First-principles data

Formula  Symmetry  Theory  Remark  Formation enthalpy [eV per atom]
N2ScTi  R-3m, No. 166  r²SCAN  -  -2.08
Cd5Mg2S7  R3m, No. 160  r2SCAN+SOC  doubtful: it includes the strain energy of another functional's geometry  -1.06
LaSbSe6Sn  P312, No. 149  HSE06  -  -0.65
AlC2Mo2V  P6_3/mmc, No. 194  r2SCAN-L  doubtful: it includes the strain energy of another functional's geometry  -0.34
AsCo2S2Sb  P2_1, No. 4  HSE06  -  -0.41
AsMg2Na4Sb3Zn2  Fmm2, No. 42  HSE06  -  -0.43
CdB2O4  Cccm  SevenNet-l3i5 (machine-learned potential)  -  -1.91
AsFLaPt  P4/nmm, No. 129  HSE06  -  -2.12
AuNiRu4  P4/mmm, No. 123  MACE-MPA-0 (machine-learned potential)  -  0.20
Si2Ta3  P4/mbm, No. 127  optB88-vdW  -  -0.46
Al8LaZn3  P3m1, No. 156  r²SCAN  -  0.04
La3YNi4  Cm  LDA  doubtful: it includes the strain energy of another functional's geometry  -0.23